Simulation summary

## AuRbCl3 (I4/mmm), gap: HSE06, wavelength: 589, thickness: 500
r²SCAN+rVV10 with independent particles and HSE06's gap, at long wavelengths results
static refractive index in the independent-particle approximation: 3.37
Δn(ω→0) in the IPA: 1.894

## K2La2MnTe5 (Cm)
DFT-r2SCAN results
V/N: 37.2 Å^3/atom